crystal & case & functional & remark & net Nb growth per cycle (200 °C) [atoms/nm²] & net Si growth per cycle (200 °C) [atoms/nm²] \\
\hline
three-pulse thermal ALD process for NbSi2 with NbF5 first, Si2Cl6 second and H2 third on Si-terminated NbSi2(10-12) & doses: 10 Pa for 2 s then 100 Pa for 10 s then 100 Pa for 10 s, with 5 s purges & a mean-field microkinetic model on optB88-vdW//rev-vdW-DF2 (worse than guessing on published processes) & this model missed its lab check; saturation is unsure, as dense layers rebuild the surface; no growth of NbSi2; that may be false, as this functional puts deposition too far uphill; not yet steady & 0.00 & 0.00 \\